Simulation summary

Crystal  Space group  System  Functional  V/N [Å3/atom]
Cr3Ge  Pm-3n  -  SevenNet-l3i5 (machine-learned potential)  12.1
MgScCu2  Fm-3m, cubic  (111) in-plane biaxial strain of -2%  r2SCAN  15.6
Ga8NP7  P-4m2  -  PBEsol  18.8
ordered CsAl0.5Ga0.5F4  I4/mmm, tetragonal  -  r2SCAN+D4  15.5
HfTaNb2C2  P3m1, trigonal  -  r2SCAN  14.5
ordered In0.25Ga0.75Sb0.5As0.5  Amm2, orthorhombic  -  PBEsol  27.0
ordered CdS0.6Te0.4  I-4m2, tetragonal  uniaxial [001] strain of -0.75%  PBEsol  28.1
CaO2  Cmcm, orthorhombic  -  PET-OMat-S (machine-learned potential)  14.5
Cs2ScO6Cl  Fm-3m, cubic  -  SCAN+rVV10  13.2
Si3GeSn2  P3m1, trigonal  (0001) in-plane biaxial strain of -1.5%  PBEsol  24.5
Ca2AlVO6  Fm-3m, cubic  -  AM05  10.3
Rb2CuAuC4  Pmmm, orthorhombic  pressure: 1.5 GPa  r2SCAN  23.6